VS2 [R3m]; rVV10; bulk modulus 50 GPa
NbSc2B6 [#191]; SevenNet-0 (machine-learned potential); elastic constant C44 72.21 GPa; Poisson's ratio (Hill average) 0.330
HfZrIr2W2 [Imm2]; HSE12s; density of states within about 0.4 eV of the Fermi level 0.621 states/eV per atom
PtLi2O3 [#12], cadmium dopant on a lithium site (CdLi) (site 1 of 3), 1 out of 12; HSE; substitution energy 4.3 eV
PtCuAuLa [#36]; PET-MAD-S 1.6 (machine-learned potential); transverse speed of sound in a polycrystal 1.419 km/s; elastic Debye temperature 175.4 K
In5N2PAs2 [Cm], neutral As vacancy (site 2 of 2), 30-atom cell; LDA; density of states within about 0.4 eV of the Fermi level 0.222 states/eV per atom
In2SeS [#44], freestanding sheet, 1-layer slab; PET-OMAD-S+D3(BJ) (machine-learned potential); cleavage energy 0.5 J/m2
WHfC [#157]; HSE; elastic constant C33 493.1 GPa; elastic constant C44 145.8 GPa; Poisson's ratio (Hill average) 0.277
D019 Fe3Ge, chromium dopant on an iron site (CrFe), 1 out of 18; GGA-PBEsol; lattice constant a 5.059 Å; lattice constant c 4.137 Å; mean distance from the doped site to its 12 nearest neighbours 2.531 Å; change in volume per atom 0.022 %
Ga2In3Te3Se2 (100) surface [#139], 6.2 Å thick film; GGA-PBEsol; work function 4.6 eV
B2 PdCu [Pm-3m], Au substituting for Pd, 1 in 16; vdW-DF2 (remark: doubtful); density of states within about 0.4 eV of the Fermi level 0.849 states/eV per atom
Te (311) surface [#221], 9.5 Å thick film; r²SCAN; surface energy 0.2 J/m2
BS2 [#14], silicon dopant on a boron site (SiB) (site 1 of 2), 1 out of 16; LDA; net spin moment of the cell 1 μB; largest spin moment on one atom 0.127 μB
Al7AuSr2 [#99]; HSE; density of states within about 0.4 eV of the Fermi level 0.252 states/eV per atom
Rh5GaS8 [F222]; rev-vdW-DF2; density of states within about 0.4 eV of the Fermi level 0.548 states/eV per atom
Zn5CdS5Se [#8], neutral zinc monovacancy (VZn) (site 2 of 5), 36-atom host supercell; HSE (remark: doubtful: the k-mesh, or the interpolation on it, may be too coarse); theoretical widest gap near the Fermi level 2.698 eV